Computed values

[DFT (PBE)] GeLiNaO3 (C2): total magnetic moment per atom = 0.00 μ_B/atom